Computed values

Sr2SbVO6 in #123 / PBE+U / N(E) within ~0.2 eV of EF 0.144 states/eV per atom / spin polarization near EF 77.87 % / largest single-site spin moment (m_max) 1.724 μ_B
Au2Cu2In3Sn in Pmm2, +1% biaxial strain in the (001) plane / optB88-vdW / N(E) within ~0.2 eV of EF 0.341 states/eV per atom
L21 MnNi2Ge / r2SCAN meta-GGA / N(E) within ~0.2 eV of EF 0.544 states/eV per atom / mean carrier speed at the Fermi energy 5.056 10⁵ m/s / spin polarization near EF -24.79 % / Voigt–Reuss–Hill shear modulus 35.33 GPa / polycrystalline Young's modulus (Hill) 99.26 GPa / C11 181.8 GPa
SiC in #187 / r²SCAN+D4 / N(E) within ~0.2 eV of EF 0.258 states/eV per atom / mean carrier speed at the Fermi energy 11.43 10⁵ m/s / energy relative to the P63mc phase 1467 meV per atom
ScHf2Nb in #25 / GGA-PBEsol / N(E) within ~0.2 eV of EF 0.950 states/eV per atom / mean carrier speed at the Fermi energy 2.873 10⁵ m/s
ZrGa3 in #139, on the lattice of TaGa3 / GGA-PBEsol / N(E) within ~0.2 eV of EF 0.270 states/eV per atom / mean carrier speed at the Fermi energy 7.241 10⁵ m/s / ħω_p (directional average) 5.204 eV / in-plane Drude plasma frequency 5.313 eV / c-axis Drude plasma frequency 4.978 eV / bulk resistivity × MFP, directional mean 14.56 10⁻¹⁶ Ω m²
Co2MoVP4 in P-6m2 / r2SCAN meta-GGA / N(E) within ~0.2 eV of EF 0.406 states/eV per atom
HfMo3N4 in #12, +3.6% uniaxial strain along [100] / DFT-LDA / N(E) within ~0.2 eV of EF 0.424 states/eV per atom
rutile NbO2, at 6 GPa / r²SCAN+rVV10 / N(E) within ~0.2 eV of EF 0.439 states/eV per atom
SrPd2As2 in P4/nmm / GGA-PBE / N(E) within ~0.2 eV of EF 0.525 states/eV per atom
Ti3CN2 in #71 / WC / N(E) within ~0.2 eV of EF 0.352 states/eV per atom
Cu2OSe in P-4m2, +6.75% shear strain between [100] and [001] / GGA-PBEsol / N(E) within ~0.2 eV of EF 0.439 states/eV per atom / mean carrier speed at the Fermi energy 4.668 10⁵ m/s
W2SnS6 in P3m1 / r²SCAN+rVV10 / N(E) within ~0.2 eV of EF 0.044 states/eV per atom
Hf2CN in P4/mmm / GGA-PBE / N(E) within ~0.2 eV of EF 0.220 states/eV per atom / mean carrier speed at the Fermi energy 9.014 10⁵ m/s / Voigt–Reuss–Hill shear modulus 196.0 GPa / polycrystalline Young's modulus (Hill) 468.9 GPa / C11 511.1 GPa / C12 153.3 GPa
LiPdIn2 in #225 / DFT-LDA / N(E) within ~0.2 eV of EF 0.266 states/eV per atom / mean carrier speed at the Fermi energy 10.34 10⁵ m/s
Cu2IrGa in #225, at 15 GPa / GGA-PBEsol / N(E) within ~0.2 eV of EF 0.419 states/eV per atom / mean carrier speed at the Fermi energy 7.156 10⁵ m/s